Computed values

1. amorphous indium-zinc oxide (2:1 In:Zn), H atom (neighbours Zn at 1.77 Å (which has 4 O), In at 2.02 Å (5 O), In at 2.14 Å (4 O); nearest O at 2.35 and 2.55 Å) at an O vacancy with one H 3.1 Å away (charge 0; as H on metal; the missing O was bonded to 3 In and 1 Zn; the metals nearest to the vacant site are In at 1.8 Å, In at 2.2 Å, In at 2.2 Å, In at 3.4 Å and In at 3.5 Å): HSE06 on r²SCAN geometries (remark: not checked against measurements; a learned potential made the glass; the structure isn't a minimum in HSE06; this form is never the stable one in HSE06) ¹H isotropic hyperfine parameter a 108 MHz, A_min(¹H) (hyperfine principal value of smallest magnitude) 105 MHz, principal value of A(¹H) with the second-largest magnitude 107 MHz, A_max(¹H) (hyperfine principal value of largest magnitude) 111 MHz
2. melt-quenched amorphous InGaZnO4 (quench rate 270 K/ps), H atom (neighbours Zn at 1.75 Å (which has 3 O), In at 1.88 Å (4 O); nearest O at 2.65 and 2.68 Å) at an O vacancy holding one H (charge 0; as H on metal; the missing O was bonded to 2 In and 1 Zn; nearest metals In at 2.0 Å, Zn at 2.1 Å, In at 2.6 Å, Ga at 3.2 Å and Ga at 3.3 Å): LAK on r²SCAN geometries (remark: not checked against measurements; a learned potential made the glass; it may ionize in a larger cell; this form is never the stable one in HSE06) ¹H isotropic hyperfine parameter a 13.3 MHz, A_min(¹H) (hyperfine principal value of smallest magnitude) 11.9 MHz, principal value of A(¹H) with the second-largest magnitude 12.1 MHz, A_max(¹H) (hyperfine principal value of largest magnitude) 16.0 MHz